Simulation summary

compound; theory; remark; dens. [g cm⁻³]
a-In0.85Zn0.15O1.43; r2SCAN+rVV10; a learned potential made the glass; 6.68